With DFT-PBEsol, we obtain for Co4Cu3Ag3Al4 (P-1) (remark: doubtful: the cell and its end members may not have kept one structure) an alloy formation enthalpy from the C2/m parent compounds Co₂Ag₃Al₂ and Co₂Cu₃Al₂ of 38.31 meV/atom.
With DFT-r2SCAN, we obtain for Rh₆Al₆SiGe₂ (R3̄, No. 148) an atomic volume of 15.1 A^3/atom.
With PET-OMat-S (machine-learned potential), we obtain for Ti₄Cu₃Ag₃ (Amm2, No. 38) (remark: not the ground state) an atomic volume of 15.8 A^3/atom.
With MGGAC, we obtain for Pb substituting for Sb in half-Heusler ZrRhSb (25% Pb) (remark: doubtful) a net spin magnetization integrated over the cell of 0.428 μB and a max. atomic spin moment m_s of 0.070 μB.
Calculations on a neutral Ag vacancy in Au5Ag (P4/mmm) (24-atom cell, Ag-rich) with MACE-MPA-0 (machine-learned potential) yield a formation enthalpy of 0.75 eV.
Calculations on Ge substituting for Si (site 4 of 4) in IrPt₂PdSi₄ (Pm, No. 6) (6.25% Ge) with DFT-PBEsol yield an electronic DOS in a window of about ±0.4 eV centered on the Fermi energy of 0.233 states/eV per atom.
Calculations on Zr2VCu3 (R-3m) with DFT-HSE06 yield a longitudinal wave speed c_L in a polycrystal of 4.497 km s⁻¹, a transverse acoustic velocity v_T in polycrystalline form of 2.076 km s⁻¹ and a θ_D^el of 275.1 K.
With DFT-r2SCAN, we obtain for the (001) surface of MgPd2As (Cmcm) (7.2 Å film) an E_vac − E_F of 4.16 eV.